Calculated properties

Within r2SCAN+D3(BJ), a sheet of PoHgSe2 (C2/m) (4 layers thick) is found to have a m_h* (harmonic average over directions) of 0.644 m_0.

Pd6NiAg (P4/mmm) was studied in r2SCAN, where its unit cell dimension a equals 3.909 Å and its unit cell dimension c equals 7.724 Å.

Within PBEsol, iron monostannide (Cmmm) is found to have a magnetic moment per atom of 0.85 μB per atom.

Within MACE-MPA-0 (machine-learned potential), the (11-20) surface of RuO3 (P6322) (9.4 Å film) is found to have a surface energy σ of 0.00 J m-2.